{"formula": "monoclinic PdGaTe4", "sg": "No. 10", "xc": "r²SCAN+rVV10", "calculated band gap E_g [eV]": 0.00}
{"formula": "monoclinic KMn15S15Cl", "sg": "No. 8", "xc": "r²SCAN", "magnetic moment [μB per atom]": 0.16}
{"formula": "hexagonal Ca3SbN", "sg": "No. 194", "xc": "r²SCAN", "E_form of the lowest-energy stoichiometric antisite pair [eV]": 7.41}
{"formula": "rhombohedral NiMnAl2O6", "sg": "No. 146", "xc": "r²SCAN+U", "E_form [eV/atom]": -2.51}
{"formula": "trigonal Mg5O4(OH)F", "sg": "No. 164", "case": "(0001) facet, against: CdTe", "xc": "r²SCAN+rVV10", "E_vac − E_VBM (semilocal DFT) [eV]": 8.95, "CBM depth below vacuum (semi-local functional) [eV]": 7.07}
{"formula": "Cs3NaPt2Te6", "sg": "C2/m", "xc": "HSE", "calculated band gap E_g [eV]": 0.94}
{"formula": "trigonal Pd9B", "sg": "No. 162", "xc": "r²SCAN", "bulk elastic modulus [GPa]": 177}
{"formula": "tetragonal Cu3AsS4", "sg": "No. 121", "xc": "r²SCANh", "E_form [eV/atom]": -0.31, "experimental value": "Cu3AsS4 (enargite, Pmn21): formation enthalpy -179 kJ/mol (298.15 K)"}